First-principles data

Ge(100)-(2×1), with one H on each dimer atom, reaction PCl3 → PCl2* + Cl*, 1.28 nm² cell, gas at 10 Pa; transition-state theory on r²SCAN+rVV10 (remark: this method missed its lab check on sticking probabilities; a structure isn't fully relaxed; an approximate top, which may be no true saddle; other bonds change too; the product can fall back, so it assumes a further step that takes 1 s; the saddle may be that of another motion); log10 of the net rate per site in s⁻¹ at 150 °C, for this reaction in the absence of competing ones: -13.1; log10 of the net rate per site in s⁻¹ at 250 °C, for this reaction in the absence of competing ones: -10.6; log10 of the net rate per site in s⁻¹ at 350 °C, for this reaction in the absence of competing ones: -9.7; log10 of the net rate per site in s⁻¹ at 450 °C, for this reaction in the absence of competing ones: -9.9
Rh (111), bare, reaction SiMe3(NMe2) → C5H14NSi* + H* (by C-H scission; SiMe3(NMe2) = (dimethylamino)trimethylsilane), surface cell area 0.99 nm², p = 10 Pa; transition-state theory on rev-vdW-DF2//r²SCAN+rVV10 (remark: this method missed its lab check on sticking probabilities; assumes that the H is carried off; its electronic state is in doubt; r2SCAN+rVV10's magnetism here may be an artefact; with estimated vibrations); log10 of the net rate per site in s⁻¹ at 150 °C, for this reaction in the absence of competing ones: 4.4; log10 of the net rate per site in s⁻¹ at 250 °C, for this reaction in the absence of competing ones: 4.3; log10 of the net rate per site in s⁻¹ at 350 °C, for this reaction in the absence of competing ones: 4.1; log10 of the net rate per site in s⁻¹ at 450 °C, for this reaction in the absence of competing ones: 3.6
Ru (0001), bare, reaction C6H9* + H2 → BuCCH + H* at a full inhibitor layer of 1-hexyne (bound by BuCCH → C6H9* + ½ H2; 6.3 per nm²), surface cell area 1.57 nm², p = 10 Pa; transition-state theory on rev-vdW-DF2//r²SCAN+rVV10 (remark: r2SCAN+rVV10 missed its lab check on layers' densities and losses; a higher saddle may lie on the way; a lower path may exist; the loss may only thin the layer); log10 of the net rate per site in s⁻¹ at 150 °C, for this reaction in the absence of competing ones: -13.2; log10 of the net rate per site in s⁻¹ at 250 °C, for this reaction in the absence of competing ones: -10.1; log10 of the net rate per site in s⁻¹ at 350 °C, for this reaction in the absence of competing ones: -8.0; log10 of the net rate per site in s⁻¹ at 450 °C, for this reaction in the absence of competing ones: -6.4
bare Cu(111), reaction HfCl4 → HfCl3* + Cl* at a full inhibitor layer of diethyl disulfide (bound by Et2S2 → 2 C2H5S*; 2.7 per nm²), less one molecule per cell,, 1.48 nm² cell, gas at 10 Pa; transition-state theory on optB88-vdW//r²SCAN+rVV10 (remark: not checked against measurements; the inhibitors move aside, over an unknown barrier; the product can fall back, so it assumes a further step that takes 1 s; the reference layer relaxed to a lower form; with estimated vibrations); log10 of the net rate per site in s⁻¹ at 150 °C, for this reaction in the absence of competing ones: -2.0; log10 of the net rate per site in s⁻¹ at 250 °C, for this reaction in the absence of competing ones: -1.4; log10 of the net rate per site in s⁻¹ at 350 °C, for this reaction in the absence of competing ones: -1.1
Si(100)-(2×1), with one H on each dimer atom, carrying the product of Ru(PhEt)(Et-chd) → Ru(PhEt)* + Et-chd, reaction RuH(PhEt)* + H2 → RuH(H2)* + PhEt, surface cell area 1.18 nm², p = 10 Pa; transition-state theory on HSE06-D3(BJ)//r²SCAN+rVV10 (remark: not checked against measurements; a lower path may exist; the adsorbed product is no minimum; the precursor's own reaction is doubtful; the products lie above the transition state); log10 of the net rate per site in s⁻¹ at 150 °C, for this reaction in the absence of competing ones: -11.8; log10 of the net rate per site in s⁻¹ at 250 °C, for this reaction in the absence of competing ones: -8.0; log10 of the net rate per site in s⁻¹ at 350 °C, for this reaction in the absence of competing ones: -5.5; log10 of the net rate per site in s⁻¹ at 450 °C, for this reaction in the absence of competing ones: -3.9
O-terminated TiN(111) with 1 ML O on the sites of the next N layer and H on 1/3 of the O atoms, reaction O-H* + Hf(MeCp)2Me2 → O-Hf(MeCp)2Me* + CH4 (Hf(MeCp)2Me2 = dimethylbis(methylcyclopentadienyl)hafnium), surface cell area 1.62 nm², p = 10 Pa; transition-state theory on r²SCAN+rVV10 (remark: this method missed its lab check on sticking probabilities; a higher saddle may lie on the way); log10 of the net rate per site in s⁻¹ at 150 °C, for this reaction in the absence of competing ones: 2.9; log10 of the net rate per site in s⁻¹ at 250 °C, for this reaction in the absence of competing ones: 2.1; log10 of the net rate per site in s⁻¹ at 350 °C, for this reaction in the absence of competing ones: 1.5; log10 of the net rate per site in s⁻¹ at 450 °C, for this reaction in the absence of competing ones: 1.1
disordered RuO₂ on Ru(0001) with an OH density of 3.8 nm⁻² (ruthenium native-oxide model), reaction [C5H7O2]* + Ru(tmm)(CO)3 → [C5H7O2]Ru(tmm)(CO)2* + CO (Ru(tmm)(CO)3 = tricarbonyl(trimethylenemethane)ruthenium) at a full inhibitor layer of acetylacetone (enol) (bound by Hacac + OH* → C5H7O2* + H2O; 2.5 per nm²), surface cell area 1.57 nm², p = 10 Pa; transition-state theory on rev-vdW-DF2//r²SCAN+rVV10 (remark: not checked against measurements; its electronic state is in doubt; one patch of a glass that a learned potential made; with estimated vibrations); log10 of the net rate per site in s⁻¹ at 150 °C, for this reaction in the absence of competing ones: -11.0; log10 of the net rate per site in s⁻¹ at 250 °C, for this reaction in the absence of competing ones: -9.1; log10 of the net rate per site in s⁻¹ at 350 °C, for this reaction in the absence of competing ones: -7.8
clean WC(0001) (W-terminated), reaction Hf(NMe2)4 → C8H23HfN4* + H* (by C-H scission; Hf(NMe2)4 = tetrakis(dimethylamido)hafnium) at a full inhibitor layer of aniline (bound by aniline → C6H6N* + ½ H2; 3.4 per nm²), surface cell area 0.88 nm², p = 10 Pa; transition-state theory on optB88-vdW//r²SCAN+rVV10 (remark: not checked against measurements; crowded by its periodic images; from a constrained structure, not a true saddle; the final products' energy is unknown; the layer has a lower form; with estimated vibrations); log10 of the net rate per site in s⁻¹ at 150 °C, for this reaction in the absence of competing ones: -17.7; log10 of the net rate per site in s⁻¹ at 250 °C, for this reaction in the absence of competing ones: -15.6; log10 of the net rate per site in s⁻¹ at 350 °C, for this reaction in the absence of competing ones: -14.2